DFT results

| compound | space group | system | method | result |
|---|---|---|---|---|
| Rh2IrPd | R-3m | (0001) surface | PET-MAD, on a structure that it relaxed and DFT didn't | E_ads(O) (MLIP relaxation and energy) 1.46 eV; E_ads(OH) from MLIP relaxation 0.53 eV; MLP-predicted Ead of O minus that of OH on the MLP-relaxed structure 0.94 eV |
| Pt2Ag7(0001) slab | P-3m1, no. 164 | - | PET-MAD, on a structure that it relaxed and DFT didn't | E_ads(O) (MLIP relaxation and energy) 2.02 eV; E_ads(OOH) from MLIP relaxation 3.82 eV; MLP-predicted Ead of O minus that of OOH on the MLP-relaxed structure -1.80 eV |
| pyrite-type palladium diarsenide(100) slab | - | - | learned potential, on a structure that it relaxed and DFT didn't | E_ads(O) (MLIP relaxation and energy) 1.41 eV; E_ads(OOH) from MLIP relaxation 3.79 eV; MLP-predicted Ead of O minus that of OOH on the MLP-relaxed structure -2.38 eV |
| Ni4Tl2As3(0001) slab | R3m, no. 160 | - | learned potential, on a structure that it relaxed and DFT didn't | E_ads(O) (MLIP relaxation and energy) 0.80 eV; E_ads(OOH) from MLIP relaxation 4.13 eV; MLP-predicted Ead of O minus that of OOH on the MLP-relaxed structure -3.33 eV |
| Rh2Ga2Ge(01-11) slab | P-3m1, no. 164 | - | PET-MAD, on a structure that it relaxed and DFT didn't | E_ads(O) (MLIP relaxation and energy) 0.98 eV; E_ads(CO) from MLIP relaxation -1.54 eV; MLP-predicted Ead of O minus that of CO on the MLP-relaxed structure 2.52 eV |
| 1T-rhodium ditelluride(0001) slab | P-3m1, no. 164 | - | PET-MAD, on a structure that it relaxed and DFT didn't | E_ads(O) (MLIP relaxation and energy) 1.92 eV; E_ads(OH) from MLIP relaxation 0.73 eV; MLP-predicted Ead of O minus that of OH on the MLP-relaxed structure 1.19 eV |
| RhIr2Te2Se4 | C2/m | (20-1) surface | PET-MAD, on a structure that it relaxed and DFT didn't | E_ads(O) (MLIP relaxation and energy) 1.80 eV; E_ads(OH) from MLIP relaxation 0.19 eV; MLP-predicted Ead of O minus that of OH on the MLP-relaxed structure 1.61 eV |